Calculated properties

RPBE gives C (Fd-3m) ((110)[1-10] shear loading, all other σij = 0) a true shear stress at a shear strain of 1.4% of 6.40 GPa, a true shear stress at a shear strain of 3.5% of 16.0 GPa, a true shear stress at a shear strain of 7% of 31.8 GPa, a true shear stress at a shear strain of 10.5% of 47.2 GPa, a true shear stress at a shear strain of 14% of 62.1 GPa and a true shear stress at a shear strain of 17.5% of 76.4 GPa.

GGA-PBEsol predicts that Al2O3 (R-3c) (corundum lattice, sheared along [2-1-10] on the (0001) plane, remaining stresses kept at zero) has a true shear stress at a shear strain of 1.4% of 1.96 GPa, a true shear stress at a shear strain of 3.5% of 4.86 GPa, a true shear stress at a shear strain of 7% of 9.47 GPa, a true shear stress at a shear strain of 10.5% of 13.6 GPa, a true shear stress at a shear strain of 14% of 16.8 GPa and a true shear stress at a shear strain of 17.5% of 18.7 GPa.

RPBE gives ZnO (P63mc) (WZ, (10-11)[-12-10] shear loading, other σij = 0) a true shear stress at a shear strain of 21% of 7.35 GPa, a true shear stress at a shear strain of 24.5% of 8.14 GPa, a true shear stress at a shear strain of 28% of 8.56 GPa and a true shear stress at a shear strain of 31.5% of 8.31 GPa.

GGA-PBEsol predicts that Si (Fd-3m) ((001)[110] shear loading, all other σij = 0) has a true shear stress at a shear strain of 1.4% of 1.03 GPa, a true shear stress at a shear strain of 3.5% of 2.58 GPa, a true shear stress at a shear strain of 7% of 5.05 GPa, a true shear stress at a shear strain of 10.5% of 7.30 GPa, a true shear stress at a shear strain of 14% of 9.25 GPa and a true shear stress at a shear strain of 17.5% of 10.9 GPa.

RPBE predicts that NbN (Fm-3m) ((111)[11-2] shear loading, all other σij = 0) (remark: in r2SCAN the structure is unstable, or nearly so, even before it's strained) has a true shear stress at a shear strain of 1.4% of 1.77 GPa, a true shear stress at a shear strain of 3.5% of 4.62 GPa, a true shear stress at a shear strain of 7% of 8.62 GPa, a true shear stress at a shear strain of 8.8% of 10.2 GPa, a true shear stress at a shear strain of 9.6% of 10.6 GPa and a true shear stress at a shear strain of 10.5% of 10.7 GPa.

RPBE predicts that TaN (P-6m2) (structure type WC, shear plane (0001), shear direction [1-100], constant hydrostatic stress 2 GPa (tensile), other σij relaxed, τ and γ taken from the hydrostatic state) has a true shear stress at a shear strain of 1.4% of 3.05 GPa, a true shear stress at a shear strain of 3.5% of 7.56 GPa, a true shear stress at a shear strain of 7% of 14.7 GPa, a true shear stress at a shear strain of 10.5% of 20.6 GPa, a true shear stress at a shear strain of 12.2% of 22.7 GPa and a true shear stress at a shear strain of 14% of 23.9 GPa.

RPBE gives Ta (Im-3m) ((123)[11-1] shear loading, all other σij = 0) (remark: the structure may change to another form before the highest stress) a true shear stress at a shear strain of 24.5% of 8.95 GPa, a true shear stress at a shear strain of 25.4% of 8.71 GPa and a true shear stress at a shear strain of 26.2% of 8.18 GPa.

r²SCAN predicts that BaTiO3 (P4mm) (tetragonal perovskite structure, in shear on (010) along [100], other stresses relaxed) (remark: in r2SCAN the structure is unstable, or nearly so, even before it's strained) has a true shear stress at a shear strain of 21% of 25.3 GPa and a true shear stress at a shear strain of 22.8% of 25.8 GPa.

r²SCAN gives GaAs (F-43m) ((110)[001] shear loading, all other σij = 0) a true shear stress at a shear strain of 1.4% of 0.85 GPa, a true shear stress at a shear strain of 3.5% of 2.11 GPa, a true shear stress at a shear strain of 7% of 4.18 GPa, a true shear stress at a shear strain of 10.5% of 6.24 GPa, a true shear stress at a shear strain of 14% of 8.24 GPa and a true shear stress at a shear strain of 17.5% of 10.0 GPa.

GGA-PBEsol gives a periodically ordered alloy containing 1 Y_Al per 8 Al lattice sites in AlN (P63mc) (wurtzite, charge-neutral Al7YN8 supercell, space group P3m1, (10-10)[-12-10] shear, other stress components relaxed) a true shear stress at a shear strain of 1.4% of 1.18 GPa, a true shear stress at a shear strain of 3.5% of 2.90 GPa, a true shear stress at a shear strain of 7% of 5.48 GPa, a true shear stress at a shear strain of 10.5% of 7.58 GPa, a true shear stress at a shear strain of 14% of 9.16 GPa and a true shear stress at a shear strain of 17.5% of 10.3 GPa.

RPBE predicts that Ge (Fd-3m) ((111)[1-10] shear loading, all other σij = 0) has a true shear stress at a shear strain of 1.4% of 0.52 GPa, a true shear stress at a shear strain of 3.5% of 1.30 GPa, a true shear stress at a shear strain of 7% of 2.53 GPa, a true shear stress at a shear strain of 10.5% of 3.61 GPa, a true shear stress at a shear strain of 14% of 4.49 GPa and a true shear stress at a shear strain of 17.5% of 5.18 GPa.

r²SCAN gives Rh (Fm-3m) ((110)[001] shear loading, all other σij = 0) (remark: run without spin, though a magnetic state lies lower at the highest stress; past the first instability in r2SCAN) a true shear stress at a shear strain of 14% of 24.1 GPa, a true shear stress at a shear strain of 17.5% of 27.8 GPa, a true shear stress at a shear strain of 21% of 30.5 GPa, a true shear stress at a shear strain of 24.5% of 32.3 GPa, a true shear stress at a shear strain of 28% of 32.9 GPa and a true shear stress at a shear strain of 29.8% of 32.8 GPa.

GGA-PBEsol predicts that Au (Fm-3m) ((111)[-1-12] shear loading, all other σij = 0) (remark: past the first instability in r2SCAN) has a true shear stress at a shear strain of 10.5% of 2.18 GPa, a true shear stress at a shear strain of 14% of 2.56 GPa, a true shear stress at a shear strain of 17.5% of 2.72 GPa, a true shear stress at a shear strain of 21% of 2.64 GPa and a true shear stress at a shear strain of 24.5% of 2.45 GPa.

r²SCAN gives TaAl3 (I4/mmm) (D022 structure, in shear on (010) along [100], other stresses relaxed) a true shear stress at a shear strain of 21% of 24.1 GPa, a true shear stress at a shear strain of 24.5% of 25.0 GPa, a true shear stress at a shear strain of 28% of 24.7 GPa and a true shear stress at a shear strain of 31.5% of 22.8 GPa.

RPBE gives GaN (P63mc) (WZ, (10-11)[-12-10] shear loading, other σij = 0) a true shear stress at a shear strain of 21% of 17.5 GPa, a true shear stress at a shear strain of 24.5% of 19.4 GPa, a true shear stress at a shear strain of 28% of 20.8 GPa, a true shear stress at a shear strain of 31.5% of 21.3 GPa and a true shear stress at a shear strain of 35% of 20.8 GPa.

r²SCAN predicts that HfO2 (P21/c) (baddeleyite type, a < b < c, β = 100°, shear plane (110), shear direction [001], all other σij = 0) has a true shear stress at a shear strain of 13.6% of 11.1 GPa.

r²SCAN gives Ag (Fm-3m) ((001)[100] shear loading, all other σij = 0) a true shear stress at a shear strain of 1.4% of 0.58 GPa, a true shear stress at a shear strain of 3.5% of 1.44 GPa, a true shear stress at a shear strain of 7% of 2.61 GPa, a true shear stress at a shear strain of 8.8% of 2.93 GPa, a true shear stress at a shear strain of 10.5% of 3.11 GPa and a true shear stress at a shear strain of 11.4% of 3.08 GPa.

RPBE predicts that WSi2 (I4/mmm) (C11b, [100](001) shear, all other σij = 0) (remark: past the first instability in r2SCAN) has a true shear stress at a shear strain of 24.5% of 36.0 GPa, a true shear stress at a shear strain of 25.4% of 36.1 GPa, a true shear stress at a shear strain of 26.2% of 36.1 GPa, a true shear stress at a shear strain of 27.1% of 35.2 GPa and a true shear stress at a shear strain of 28% of 33.1 GPa.

GGA-PBEsol gives LiNbO3 (R3c) (LiNbO3 structure, sheared on the (0001) plane in the [1-100] direction, all other stresses zero) a true shear stress at a shear strain of 1.4% of 0.81 GPa, a true shear stress at a shear strain of 3.5% of 1.99 GPa, a true shear stress at a shear strain of 7% of 3.88 GPa, a true shear stress at a shear strain of 10.5% of 5.39 GPa, a true shear stress at a shear strain of 12.2% of 5.85 GPa and a true shear stress at a shear strain of 14% of 6.08 GPa.

RPBE predicts that LiTaO3 (R3c) (LiNbO3 structure, sheared on the (01-12) plane in the [0-111] direction, all other stresses zero) has a true shear stress at a shear strain of 1.4% of 1.07 GPa, a true shear stress at a shear strain of 3.5% of 2.67 GPa, a true shear stress at a shear strain of 7% of 5.29 GPa, a true shear stress at a shear strain of 10.5% of 7.56 GPa, a true shear stress at a shear strain of 12.2% of 8.30 GPa and a true shear stress at a shear strain of 12.9% of 8.42 GPa.

RPBE predicts that ZrB2 (P6/mmm) (AlB2 structure, sheared on the (11-20) plane in the [0001] direction, all other stresses zero) has a true shear stress at a shear strain of 1.4% of 3.38 GPa, a true shear stress at a shear strain of 3.5% of 8.41 GPa, a true shear stress at a shear strain of 7% of 16.5 GPa, a true shear stress at a shear strain of 10.5% of 24.1 GPa, a true shear stress at a shear strain of 14% of 30.9 GPa and a true shear stress at a shear strain of 17.5% of 36.8 GPa.

GGA-PBEsol gives SiC (P63mc) (4H, (11-20)[0001] shear, all other stress components relaxed) a true shear stress at a shear strain of 21% of 29.6 GPa, a true shear stress at a shear strain of 24.5% of 33.0 GPa, a true shear stress at a shear strain of 28% of 35.7 GPa and a true shear stress at a shear strain of 31.5% of 37.6 GPa.

RPBE predicts that CoSi2 (Fm-3m) (fluorite-type structure, in shear on (001) along [100], other stresses relaxed) (remark: past the first instability in r2SCAN) has a true shear stress at a shear strain of 24.5% of 9.90 GPa, a true shear stress at a shear strain of 27.3% of 10.8 GPa, a true shear stress at a shear strain of 28% of 10.7 GPa, a true shear stress at a shear strain of 28.9% of 10.5 GPa, a true shear stress at a shear strain of 29.8% of 10.1 GPa and a true shear stress at a shear strain of 31.5% of 9.00 GPa.

GGA-PBEsol gives Si3N4 (P63/m) (β-Si3N4-type phase, (10-10)[-12-10] slip system, shear with all other strains free to relax) (remark: past the peak, where the crystal may have given way) a true shear stress at a shear strain of 24.9% of 18.9 GPa.

RPBE gives RuAl (Pm-3m) ((001)[100] shear loading, all other σij = 0) a true shear stress at a shear strain of 1.4% of 1.67 GPa, a true shear stress at a shear strain of 3.5% of 4.17 GPa, a true shear stress at a shear strain of 7% of 8.19 GPa, a true shear stress at a shear strain of 10.5% of 11.9 GPa and a true shear stress at a shear strain of 14% of 15.0 GPa.

r²SCAN gives TiN (Fm-3m) ((111)[-1-12] shear loading, all other σij = 0) (remark: past the first instability in r2SCAN) a true shear stress at a shear strain of 17.5% of 28.4 GPa, a true shear stress at a shear strain of 21% of 30.4 GPa, a true shear stress at a shear strain of 24.5% of 31.0 GPa and a true shear stress at a shear strain of 28% of 30.2 GPa.

RPBE predicts that WC (P-6m2) (WC structure, sheared on the (0001) plane in the [1-100] direction, all other stresses zero) has a true shear stress at a shear strain of 15.4% of 33.0 GPa, a true shear stress at a shear strain of 17.5% of 32.0 GPa and a true shear stress at a shear strain of 21% of 28.5 GPa.